crystal; space group; method; avg. Bader charge (C) [e]; avg. Bader charge (H) [e]; avg. Bader charge (O) [e]; avg. Bader charge (N) [e]; avg. Bader charge (I) [e]
triclinic C3H3O2N4I; P-1, triclinic; r2SCAN+rVV10; 0.49; 0.10; -0.49; -0.30; 0.40